Simulation summary

When Co6WTaTi8 [I4/mmm] is calculated with r2SCAN meta-GGA, the theoretical band gap is 0.00 eV.
We ran HISS on the (010) face of AlGaInP3 [Cc] (17.8 Å thick layer) and found that its theoretical band gap is 2.20 eV.
When ordered InP0.2As0.6Sb0.2 [Imm2] is calculated with HSEsol, the theoretical band gap is 0.21 eV.
When the (10-10) face of AlAg2Ba [P63/mmc] (7.9 Å thick layer) is calculated with HSE06 hybrid DFT, the theoretical band gap is 0.00 eV.